Calculated properties

BaTiO₃(100) [P4mm] on a Si(100) [Fd3̄m] substrate
functional: r²SCAN+rVV10
shortest interatomic distance across the interface: 1.67 Å

AlF₃(011̄2) [R3̄c] on a RbBr(100) [Fm3̄m] substrate
functional: r²SCAN+rVV10
ideal work of separation: 0.340 J/m²
shortest interatomic distance across the interface: 2.58 Å
potential step due to the interface dipole: 1.45 eV

PtRu on an a-Al₂O₃ substrate
functional: r²SCAN
remark: a learned potential made the glass
electrode work function (WF) after interface cleavage: 5.00 eV
unrelaxed interfacial separation energy per unit area: 1.44 J/m²

ZrO₂(111) [Fm3̄m]/SbI₃(0001) [R3̄] interface
functional: r²SCAN+rVV10 with HSE06 band edges
hole barrier from ZrO₂ into SbI₃: -1.19 eV
electron barrier from SbI₃ into ZrO₂: 1.62 eV

Ibam SiSe2(010) on Pna21 CdP2(100)
functional: r²SCAN+rVV10
ideal work of separation: 0.264 J/m²
shortest interatomic distance across the interface: 2.92 Å
potential step due to the interface dipole: -0.396 eV

Ti₃Ru on an a-ZrO₂ substrate
functional: r²SCAN with HSE06 band edges
remark: a learned potential made the glass; doubtful
Schottky barrier Φp: 4.10 eV

PdSi(101) [Pnma] on a MgGeAs₂(001) [I4̄2d] substrate
functional: r²SCAN+rVV10 with HSE06 band edges
remark: this method failed a lab check: a barrier's change between two metals on one substrate
Schottky barrier Φn: 0.931 eV
Schottky barrier Φp: 0.582 eV

I4/mmm WSi2(001) on P42/mnm MgF2(100)
functional: r²SCAN+rVV10
remark: this method failed a lab check: work of separation
ideal work of separation: 0.492 J/m²

hexagonal GaTa₄C₃ [P6₃/mmc, hexagonal]
functional: r²SCAN
strain ε of the best symmetry-retaining coincidence lattice with ZnO(0001): 3.1 %
smallest commensurate supercell area on ZnO(0001) with strain ≤ 2%: 109 Å²
misfit strain for the best simple symmetry-preserving match to ZnO(0001): 3.1 %
misfit strain for the best simple lattice match to ZnO(0001): 3.1 %

In0.5Ga0.5P/GaAs on GaAs(001)
functional: HSE06 + spin-orbit coupling
electron barrier from In₀.₅Ga₀.₅P into GaAs: -0.175 eV
hole barrier from In₀.₅Ga₀.₅P into GaAs: -0.439 eV
theoretical energy gap of In₀.₅Ga₀.₅P: 1.92 eV
theoretical energy gap of GaAs: 1.30 eV
lab value: the interface of GaAs with Ga0.5In0.5P: conduction band offset 80 meV (Ga0.5In0.5P's edge is the higher, composition x about 0.5, photoluminescence), valence band offset 0.3 eV (GaAs's edge is the higher)

a-BaZrO₃/4H-SiC interface
functional: r²SCAN
remark: a learned potential made the glass
gate dielectric density: 4.90 g/cm^3
high-frequency dielectric constant of the insulator: 3.51

LaOCl(001) [P4/nmm]/ThOS(001) [P4/nmm] interface
functional: r²SCAN+rVV10 with HSE06 band edges
hole barrier from LaOCl into ThOS: -1.40 eV
electron barrier from ThOS into LaOCl: 2.36 eV

kagome Fe3Sn2 [R-3m]
functional: r²SCAN
shear modulus μ: 42 GPa
tensile modulus: 108 GPa

Bi₂Se₃(0001) [R3̄m] on an Al₂O₃(0001) [R3̄c] substrate
functional: r²SCAN+rVV10
ideal work of separation: 0.406 J/m²
shortest interatomic distance across the interface: 2.73 Å
potential step due to the interface dipole: -0.466 eV

cubic AlTi₃C₄ [Pm3̄m, cubic]
functional: r²SCAN
incompressibility: 246 GPa

Ta₂Ni(110) [I4/mcm] on a Si₂CN₄(100) [Aea2] substrate
functional: r²SCAN+rVV10
remark: this method failed a lab check: work of separation
ideal work of separation: 2.60 J/m²